GGA-PBEsol gives the N_O defect (site 3 of 3) in lithium magnesium indium oxide (LiMgInO3) [No. 44] (site fraction 1/15) a calculated gap between the highest occupied and lowest unoccupied levels of 0.360 eV.

GGA-PBEsol predicts that the Co_Cu defect in calcium copper oxide (CaCu2O2) [No. 141] (x_Co = 12.5%) has a calculated gap between the highest occupied and lowest unoccupied levels of 0.184 eV.